DFT results

At the WC level, rock-salt AlN (remark: doubtful: it includes the strain energy of another functional's geometry) shows an E − E_ZB of 85.61 meV per atom.

At the PBE level, AlSb in No. 119 (remark: doubtful: it includes the strain energy of another functional's geometry) shows an E − E_ZB of 251.1 meV per atom.

According to WC, GaN in No. 194 has an E − E_ZB of 569.7 meV per atom.

At the PET-MAD-S 1.6 (machine-learned potential) level, hexagonal ZnTe in No. 186 shows an E − E_ZB of 7.00 meV per atom.

At the AM05 level, InP in No. 194 (remark: doubtful: it includes the strain energy of another functional's geometry) shows an E − E_ZB of 267.7 meV per atom.

According to vdW-DF-C09, ZnO in No. 136 has an E − E_ZB of 48.85 meV per atom.

According to PET-MAD-S 1.6 (machine-learned potential), wurtzite InSb in No. 186 has an E − E_ZB of 10.95 meV per atom.

At the PBEsol level, rock-salt GaAs in No. 225 (remark: doubtful) shows an E − E_ZB of 248.4 meV per atom.

At the PET-OMat-S (machine-learned potential) level, BP in P63/mmc shows an E − E_ZB of 1236 meV per atom.

According to LDA, 2H-GaP (remark: doubtful: it includes the strain energy of another functional's geometry) has an E − E_ZB of 8.48 meV per atom.

According to PET-OMAD-S (machine-learned potential), SiC in No. 194 has an E − E_ZB of 727.1 meV per atom.

According to PET-OMAD-S (machine-learned potential), wurtzite AlAs in No. 186 has an E − E_ZB of 2.61 meV per atom.

According to PET-OMat-S (machine-learned potential), BAs in No. 194 has an E − E_ZB of 1033 meV per atom.

According to PET-OMat-S+D3(BJ) (machine-learned potential), anti-litharge CuI has an E − E_ZB of -12.36 meV per atom.

According to PBE+D3+SOC, CdS in P-6m2 (remark: doubtful: it includes the strain energy of another functional's geometry) has an E − E_ZB of 309.9 meV per atom.

According to r2SCAN+D3(BJ), ZnSe in No. 194 has an E − E_ZB of 304.5 meV per atom.